DFT results

crystal, space group, case, method, remark, result
SnH2F2, P21, "gallium atom occupying a tin lattice site (Ga_Sn), 1/6 substitution", rVV10, -, total magnetization of the cell 1 μB
M'-YTaO4, P2/c, "sodium atom occupying a tantalum lattice site (Na_Ta), 12.5% Na substitution", r2SCAN meta-GGA, -, total magnetization of the cell 4 μB; highest spin moment of any atom 0.814 μB
Ga2S2Te, I41md, "As substituting for Te, 1 in 6", BEEF-vdW, -, total magnetization of the cell 1 μB; highest spin moment of any atom 0.372 μB
ordered Mg0.5Zn0.5O, P-421m, "neutral vacant zinc site (Va_Zn) (site 1 of 2), 32-atom host supercell", GGA-PBEsol, doubtful: the cell isn't fully relaxed, total magnetization of the cell 0.000 μB; highest spin moment of any atom 0.428 μB
Ca2CoNi3P4, P-4m2, "neutral vacant calcium site (Va_Ca), 40-atom host supercell", GGA-PBEsol, doubtful, total magnetization of the cell 3.574 μB
Mg2PdO4, Imma, "neutral vacant magnesium site (Va_Mg) (4-fold site), 56-atom host supercell", r2SCAN+D3(BJ), -, total magnetization of the cell 1.931 μB; highest spin moment of any atom 0.527 μB
åkermanite-type Ba2CoGe2O7, -, "neutral antisite cobalt on the germanium sublattice (Co_Ge), 24-atom host supercell", GGA-PBEsol, -, total magnetization of the cell 11 μB; highest spin moment of any atom 2.634 μB
rock-salt NbC, Fm-3m, "chromium atom occupying a niobium lattice site (Cr_Nb), 1/16 substitution", r2SCAN+rVV10, doubtful, total magnetization of the cell 1.353 μB
Pt5Pd3, R-3m, "nickel atom occupying a palladium lattice site (Ni_Pd), 1/12 substitution", GGA-PBEsol, doubtful, total magnetization of the cell 3.433 μB
SrV2O5, P21/m, "yttrium atom occupying a strontium lattice site (Y_Sr), 1/4 substitution", HSE06 hybrid DFT, doubtful, total magnetization of the cell 0.000 μB; highest spin moment of any atom 1.246 μB
Si13C, Imm2, "neutral vacant silicon site (Va_Si) (site 4 of 7), 28-atom host supercell", DFT-LDA, doubtful, total magnetization of the cell 0.310 μB; highest spin moment of any atom 0.043 μB
Mg3Cd2HgS6, P3m1, "lithium atom occupying a mercury lattice site (Li_Hg), 1/4 substitution", r2SCAN meta-GGA, "doubtful: the moment doesn't fit the electron count, so bands are partly filled on this k-mesh", total magnetization of the cell 0.556 μB; highest spin moment of any atom 0.107 μB